DFT results

formula  case  theory  remark  thermochemical threshold at 0 K [eV]
gas-phase dissociative electron attachment e⁻ + BH2(NHMe) → BH(NHMe) + H⁻  -  B2GP-PLYP-D3(BJ)//ωB97X-D3(BJ)  not checked against measurements  3.94
gas-phase dissociative electron attachment e⁻ + HMe-amd → Me-amd⁻ + H  parent molecule: N,N'-dimethylacetamidine  r²SCAN-D4//ωB97X-D3(BJ)  not checked against measurements  2.24
the gas-phase dissociative ionization e⁻ + SiMe3I → SiMe2I + CH3⁺ + 2 e⁻  -  B2GP-PLYP-D3(BJ)//ωB97X-D3(BJ)  not checked against measurements  13.55
dissociative ionization of gaseous TaF₂Cl₃ into TaFCl₃ + F⁺ + 2 e⁻ by electron impact  -  B2GP-PLYP-D3(BJ)//ωB97X-D3(BJ)  not checked against measurements  22.99